PET-OMat-S+D3(BJ) (machine-learned potential) run on WSSe (space group P6̄m2), neutral interstitial S (Sᵢ), 36-atom supercell, referenced to the pure elements finished: defect formation enthalpy ΔHf = 1.53 eV
PBE0@PBE run on ordered YBiSe₁.₅Te₁.₅ (space group Cm) finished: calculated band gap = 1.93 eV
PBEsol run on AlSb (space group P3m1), neutral Sb vacancy, under -0.75% of biaxial strain in the (0001) plane, 36-atom cell, Al-rich (remark: doubtful) finished: defect formation enthalpy ΔHf = 2.99 eV
SevenNet-0+D3(BJ) (machine-learned potential) run on FeTeSe (space group Pmn21), (100) surface, 3.7 Å film finished: γ_surf = 0.89 J/m^2